Computed values

compound; symmetry; case; functional; remark; result
amorphous Ga-Zn-O with Ga:Zn = 2:1; -; "Ga atom (bonded to 4 O; 3.91 Å from the defect) at an O vacancy holding one H (charge +1; as H on metal; the missing O was bonded to 2 Ga and 2 Zn; nearest metals Zn at 1.9 Å, Ga at 1.9 Å, Zn at 2.4 Å, Ga at 2.4 Å and Zn at 3.4 Å)"; HSE06 on r2SCAN geometries; "such values missed their lab check; a learned potential made the glass"; quadrupole interaction constant C_Q of the ⁷¹Ga nucleus 24.4 MHz
amorphous Ga-Zn-O with Ga:Zn = 1:5; -; "Zn atom (bonded to 4 O; 3.02 Å from the defect) at an O vacancy holding two H (charge +2; as one H on metal and a hydroxyl; the missing O was bonded to 4 Zn; nearest metals Zn at 1.9 Å, Zn at 2.0 Å, Zn at 2.4 Å, Zn at 2.7 Å and Zn at 3.5 Å)"; LAK on r2SCAN geometries; "such values missed their lab check; a learned potential made the glass"; C_Q (e²qQ/h) of ⁶⁷Zn 17.8 MHz
the aqueous cleavage of the B-O bond of B(OH)2-OSi(OH)3 (a cluster model of borosilicate glass) by F⁻; -; 1 further explicit water, etchant at 1 mol/L, associative path; LC-ωPBE-D3(BJ)/SMD//B3LYP-D4; "this method missed its lab check; with so few waters the separated reactants lie too high, so the etchant seems too reactive"; "ΔG_RC relative to isolated reactants (T = 25 °C) -26.4 kJ/mol; ΔG‡(TS1) vs. separated reactants (B–F formation, 25 °C) 10.2 kJ/mol; relative Gibbs energy of the intermediate adduct (25 °C, separated reactants taken as zero) -30.2 kJ/mol; G_rel(TS2) at 25 °C (B–O bond rupture, isolated reactants = 0) 54.1 kJ/mol; G(product complex) − G(separated reactants) at 25 °C -25.3 kJ/mol"
4H-silicon carbide; P63mc, no. 186; Ru interstitial, total magnetic moment 1 μB for q = +1 and 0 μB for q = 0, metastable configuration at q = 0; DD-r2SCAN; "one charge is never the lowest (negative U); a lower electronic state was found; such values missed their lab check"; "vertical PL energy, conduction band electron captured by the defect at q = +1 0.11 eV; E_abs for electron photoemission to the conduction band from q = 0 (vertical) 1.55 eV; vertical luminescence energy for valence-band hole capture, initial defect charge 0 1.95 eV; Franck-Condon photoionization energy for hole release from charge +1 3.39 eV"
thermal ALD of Rh on Rh(211) from Rh(hfac)(CO)2, then HCOOH; -; doses: 10 Pa for 2 s then 100 Pa for 10 s, with 5 s purges, hfac: hexafluoroacetylacetonate; a mean-field microkinetic model on rev-vdW-DF2 (worse than guessing on published processes); "this model missed its lab check; every site acts as a step edge in the model; the precursor already loosens a ligand as it lands; the model has no sink for the precursor's carbon, so any that stays limits growth; rests on which adsorbates are assumed to crowd each other; the precursor may go on decomposing, so the real window may end far lower; the film may be impure"; T_low of the atomic layer deposition window, scanned from 50 to 400 °C 300 °C
indium gallium zinc oxide; R3m, no. 160; substitutional Si on the O site, at the 3a Wyckoff position with 1 Zn + 3 In neighbours, average distance 2.13 Å; r2SCAN with HSE06 band edges; "a lower state may be missing; an unsure finite-size correction"; "zero-phonon line for electron capture in charge state +6 1.81 eV; E_rel (e⁻ capture at q = +6) 0.78 eV; average phonon energy for electron capture in charge state +6 20 meV; lower bound on the HR factor for electron capture at charge +6 39.0; classical barrier for nonradiative electron capture in the +6 charge state 0.34 eV; emission FWHM at 300 K for electron capture in charge state +6 0.48 eV"
hexagonal AlN (P63mc) with Se substituting for 6.25% of the N atoms (3.0×10²¹ cm⁻³); -; periodic dopants in charge state q = 0, undoped lattice parameters from r2SCAN, w/o SOC; HSE06 on r2SCAN geometries; "not checked against measurements; the structure may be peculiar to so small a cell; the conduction band edge is ill-defined"; "shift due to doping of the lowest-lying minority-spin state of the split conduction band minimum (CBM) -0.608 eV; spectral wt. (lowest CB-edge sublevel, minority spin) 46 %; doping-induced shift of the second-lowest level of the split conduction band edge (minority spin) 0.569 eV; CBM spectral weight in the second lowest of its split levels (minority spin) 40 %"
zinc-blende gallium arsenide; F-43m, no. 216; O-Be pair (O_As–Be_Ga), net charge 0 e; DFT-r2SCAN; -; "average partial charge from Bader analysis of 3 gallium atoms 2.9 Å away from the defect center 0.91 e; average partial charge from Bader analysis of 3 arsenic atoms 3.0 Å away from the defect center -1.02 e; average partial charge from Bader analysis of 2 arsenic atoms 4.0 Å away from the defect center -0.67 e; average partial charge from Bader analysis of 2 gallium atoms 5.0 Å away from the defect center 0.66 e; average partial charge from Bader analysis of 3 arsenic atoms 5.1 Å away from the defect center -0.67 e; average partial charge from Bader analysis of 3 gallium atoms 5.1 Å away from the defect center 0.66 e"
SiH3CH3(ads) → CH3(ads) + SiH3(ads) on NbSi2(10-12) (Si termination, I precoverage 5.2 nm⁻²); -; A = 1.53 nm²; r2SCAN+rVV10//rev-vdW-DF2; "the same calculation in rev-vdW-DF2 missed its lab check on clean surfaces' barriers; the surface itself rearranges; the layer rearranges into a higher form than its reference, and a lower one may exist; a lower path, on which other bonds change too, may exist"; TS energy vs. gas-phase reactant 1.52 eV
an extra Cl atom in amorphous Ru70Ta30; -; mean over cells, most stable site half filled in equilibrium with ideal Cl2 gas; RPBE on rescaled r2SCAN geometries; "not checked against measurements; a most stable site has a host atom moved to another place, and a lower one may have been missed; a learned potential made the glass"; "log₁₀[p_gas(25 °C)/bar] 55.6; log₁₀[p_gas(100 °C)/bar] 46.3; log₁₀[p_gas(400 °C)/bar] 29.7"
gas-phase ion-pair formation e⁻ + Sc(NHMe)3 → Sc(NHMe)2⁺ + NHMe⁻ + e⁻; -; -; B2GP-PLYP-D3(BJ)//ωB97X-D3(BJ); not checked against measurements; thermochemical onset at 0 K 9.17 eV
Si-terminated NiSi2(111)/Si-terminated 3C-SiC(111) coincidence interface with Cl on the Ni site; -; solute occupying the most open Ni site, one per 1.13 nm², surface cells matched 9:13, rotated by 13.9°, SiC strained 2.9% and 2.9%; DFT-r2SCAN; "not checked against measurements; an idealized interface, with no sites tried inside the SiC; the solute relaxes over 1 Å off that site"; segregation energy from substitutional solution in the NiSi2 bulk (negative when the solute is bound) -2.00 eV
wurtzite AlN; P63mc; Ga on Al's site next to Y on Al's site, charge +1, spin 1/2, about C1 symmetry, nucleus: N with 2 Al at 1.91 to 1.95 Å, 1 Ga at 1.97 Å and 1 Y at 2.20 Å, with the most spin; DFT-HSE06; -; spin-up minus spin-down p occupation in the atom's PAW sphere 0.461 electrons
B/Gd co-doped rocksalt AlN with 8.33% B and 8.33% Gd on the cation sites; -; fully relaxed, single Al40B4Gd4N48 SQS; DFT-r2SCAN; the same calculation in r2SCAN+rVV10 missed its lab check; total energy relative to the wurtzite structure 398.9 meV per formula unit
ligand-exchange pathway from Si(CH2CH3)(CH3)3 + Zn(C2H5)2 to Si(CH2CH3)2(CH3)2 + Zn(C2H5)(CH3) in the gas phase; -; -; transition-state theory with Eckart tunneling on PW6B95-D3(BJ)//ωB97X-D3(BJ); not checked against measurements; "log₁₀ of the rate coefficient in cm³ molecule⁻¹ s⁻¹ at 100 °C in the high-pressure limit -45.0; log₁₀ of the rate coefficient in cm³ molecule⁻¹ s⁻¹ at 200 °C in the high-pressure limit -39.1; log₁₀ of the rate coefficient in cm³ molecule⁻¹ s⁻¹ at 300 °C in the high-pressure limit -35.1; log₁₀ of the rate coefficient in cm³ molecule⁻¹ s⁻¹ at 400 °C in the high-pressure limit -32.4"
gaseous SiCpF2; -; name: (cyclopentadienyl)difluorosilicon; binary-encounter-Bethe (BEB) theory on G0W0 levels//ωB97X-D3(BJ); not checked against measurements; electron impact energy at maximum σ_ion 80 eV
β-Si3N4; P63/m; Ag on Si's site, charge -1, spin 1, about Cs symmetry, nucleus: N with 2 Si at 1.67 to 1.68 Å and 1 Ag at 2.08 Å, 2.08 Å from the atom with the most spin; PBEsol on HSE06 geometries; -; "¹⁴N isotropic hyperfine coupling constant 16.7 MHz; dipolar hyperfine coupling T of ¹⁴N (A∥ = A_iso + 2T) 8.22 MHz; ∫(ρ↑ − ρ↓) dV over the atom's Voronoi cell 0.329 electrons"
5-cation-layer free-standing (001) slab of C2/m θ-Al2O3; -; hkl relative to a 11.8 Å × 2.9 Å × 5.6 Å cell, unpassivated; PBEsol on r2SCAN+rVV10 geometries; not checked against measurements; "surface formation energy (mean of both faces) 1.8 J/m2; absolute difference in E_vac between the top and bottom surfaces 1.66 eV"
cubic Y2O3; Ia-3; Ge on Y's site next to interstitial O, charge 0, spin 1/2, on the Y site with 6 O at a mean 2.28 Å, about C1 symmetry, nucleus: Ge with 4 O at 1.75 to 1.81 Å, part of the defect, 3.83 Å from the atom with the most spin; PBEsol on HSE06 geometries; this charge is never the stable one; "⁷³Ge NQCC (eQV_zz/h) 27.3 MHz; ∫(ρ↑ − ρ↓) dV over the atom's Voronoi cell 0.012 electrons"
Al diffusion along the Σ3 (112)[1-10] symmetric tilt grain boundary in bcc Mo; -; -; DFT-PBEsol; the same calculation in r2SCAN missed its lab check; "Q = E_f + E_m along [1-10] (E_f = 0 if no defect must form) 3.99 eV; Q = E_f + E_m along [11-1] (E_f = 0 if no defect must form) 3.75 eV; activation energy in the easiest direction minus the bulk value -0.52 eV; Q_gb,min − Q_bulk + E_seg -0.51 eV"
amorphous In-Ga-Zn oxide (In:Ga:Zn = 1:4:1); -; O atom (bonded to 1 In and 2 Ga at 1.79 to 2.11 Å), defect-free, quenched sample 3; r2SCAN with semicore states; "such values missed their lab check; a learned potential made the glass"; ¹⁷O quadrupole coupling C_Q (eQV_zz/h) 4.29 MHz
reaction NiCp(NO)* → Ni(NO)* + (Cp)* on Ni-terminated δ-Ni2Si(100) (axes b < a < c) precovered with 13.4 Si per nm²; -; A = 1.05 nm²; RPBE//rev-vdW-DF2; "the barrier may be too high, as the path starts above the reactants' lowest state; the surface itself rearranges; the clean surface was searched harder than the layer; DFT didn't follow the whole path; it binds differently on the clean surface"; transition-state destabilization relative to the clean surface, both energies referenced to the gas (positive = less stable) 0.42 eV
uncovered GaSb(110) substrate; -; recoil ejection of Sb from the surface, outermost Sb atom with 3 Sb-Ga bonds to the surface, recoil along the outward surface normal, 1.58 nm² cell, 0 K; HSE06 on r2SCAN geometries; not checked against measurements; energy to remove a neutral Sb atom to infinity without relaxation 5.25 eV
the reaction SiHC(CH3)(NCH3)2* → Me-amd* + SiH* on Ni(111); -; Me-amd: N,N'-dimethylacetamidinate; rev-vdW-DF2; -; "TS C···Si distance (bond cleavage) 2.18 Å; imaginary frequency of the transition state (magnitude, rigid slab) 115 cm⁻¹; q_ads(TS), net Bader charge -0.24 e; zero-point energy correction to the forward activation energy -0.02 eV"
Ru(0001)-p(2×2)-O (θ = 1/4, hcp sites); -; C atom (bonded to 2 H, C and Si) of intact adsorbed Si(nPr)(OMe)3, adsorbed at a surface density of 0.57 × 10¹⁴ per cm²; PBEsol ΔSCF on r2SCAN+rVV10 geometries; its lab check passed, but had no case like this; C 1s core-level binding energy (CLBE, Fermi-level reference, aligned to one measured peak) 284.45 eV
a shorted capacitor of wurtzite Ga0.67Sc0.33N (0001) between Cu(111) electrodes; -; 8 cation planes thick, ordered alloy with zigzag chains of the rarer cation, fcc Cu strained to fit the film, abrupt single-domain model; LDA on r2SCAN+rVV10 geometries; not checked against measurements; electric field in the film perpendicular to the interfaces (positive in the polarisation direction) -0.1 MV/cm
amorphous In-Ga oxide (In:Ga = 1:2); -; "O atom (neighbours Ga at 1.85 Å (which has 4 O), Ga at 1.89 Å (4 O), Ga at 1.99 Å (4 O); 2.43 Å from the defect) at an O vacancy holding one H (charge 0; as H on metal; the missing O was bonded to 3 Ga; nearest metals Ga at 1.6 Å, Ga at 1.9 Å, Ga at 2.3 Å, In at 3.3 Å and In at 3.7 Å)"; HSE06 on r2SCAN geometries; "not checked against measurements; a learned potential made the glass; it may ionize in a larger cell; this form is never the stable one in HSE06"; "¹⁷O isotropic hfcc -92.0 MHz; smallest-magnitude ¹⁷O A-tensor principal component -84.0 MHz; ¹⁷O HFC tensor principal value of intermediate magnitude -85.0 MHz; ¹⁷O hyperfine coupling A_zz (largest-magnitude principal value) -106 MHz"
reaction Hf(MeCp)(NH)* + H* → Hf(NH)* + MeCpH* on Hf/N-terminated HfN(100); -; MeCpH: 1-methylcyclopentadiene; harmonic transition-state theory on rev-vdW-DF2; "this method missed its lab check on barriers; the saddle is only one stage's, and another may be higher; a lower path, on which other bonds change too, may exist; DFT didn't follow the whole path"; "200 °C forward rate constant per site at unit coverages, log10(k/s⁻¹) -11.8; 300 °C forward rate constant per site at unit coverages, log10(k/s⁻¹) -7.7; 400 °C forward rate constant per site at unit coverages, log10(k/s⁻¹) -4.8; 300 °C reverse rate constant per site at unit coverages, log10(k/s⁻¹) 8.3"
OH-terminated α-cristobalite SiO2(101) with 4.9 single Si-OH groups per nm²; -; "band of the twist of CH2 bonded to two C (mixed with the bend of CH bonded to two C and Ir; wag of CH2 bonded to two C; 5 modes per cell) at the reacting site after the step O-H* + Ir(EtCp)(cod) → O-Ir(cod)* + EtCpH (cod = 1,5-cyclooctadiene), simulation cell of 1.6 nm²"; DFT-PBEsol; "not checked against measurements; another conformer than in r2SCAN+rVV10; the product may have lower forms"; surface-normal component of the infrared intensity per cell 9.1 km/mol
solid Sr(C9H10BN6)2 (C9H10BN6 has SMILES c1cnn([BH-](n2cccn2)n2cccn2)c1); -; molecular crystal, space group P21/c, Z = 4 in the primitive cell; r2SCAN+rVV10//rev-vdW-DF2; "the same calculation in rev-vdW-DF2 missed its lab check on differences between like compounds; melting and decomposition are ignored"; "vapour pressure at 25 °C expressed as log₁₀(p/Pa) -9.9; vapour pressure at 150 °C expressed as log₁₀(p/Pa) -1.3; vapour pressure at 200 °C expressed as log₁₀(p/Pa) 0.8; vapour pressure at 250 °C expressed as log₁₀(p/Pa) 2.5; temperature for a sublimation pressure of 1 Torr 510 K"
gaseous CHBr; -; name: bromomethylene; binary-encounter-Bethe (BEB) theory on G0W0 levels//ωB97X-D3(BJ); "not checked against measurements; a ground state's spin is unsure"; "total ionization cross section at an incident electron energy of 70 eV 6.63 Å²; total ionization cross section at an incident electron energy of 100 eV 6.27 Å²; total ionization cross section at an incident electron energy of 200 eV 4.77 Å²; total ionization cross section at an incident electron energy of 500 eV 2.70 Å²; total ionization cross section at an incident electron energy of 1000 eV 1.61 Å²"
vapor-phase exchange reaction [Rh(acac)(cod)] + SiCl4 → [Rh(cod)Cl] + SiCl3OC(CH3)(CHC(CH3)(O)); -; acac: acetylacetonate, cod: 1,5-cyclooctadiene; ωB97X-D3(BJ); -; "length of the newly formed Rh–Cl bond in the first product 2.27 Å; Mayer bond order between the newly bonded Rh and Cl atoms in the first product 0.83; first product's Hirshfeld charge on rhodium 0.36 e; newly formed Si–O bond distance in product 2 1.72 Å; Mayer bond order of the new Si-O bond in the second product 1.65; Hirshfeld charge of the silicon atom in the second product 0.38 e"